First-principles data

crystal	space group	case	theory	result
hexagonal YGaO3	P63cm	-	r²SCAN	strongest infrared line 334 cm-1; strongest infrared line's intensity 2251 km/mol; total infrared intensity 3685 km/mol; highest polar longitudinal frequency 729 cm-1
BaSrZn₂O₂Te₂	#156	electrons	r²SCAN+SOC	Seebeck coefficient at 600 K (doping 1e+18 per cm³) -413 μV/K; Seebeck coefficient at 600 K (doping 1e+19 per cm³) -229 μV/K; Seebeck coefficient at 600 K (doping 1e+20 per cm³) -144 μV/K; Seebeck coefficient at 600 K (doping 1e+21 per cm³) -83 μV/K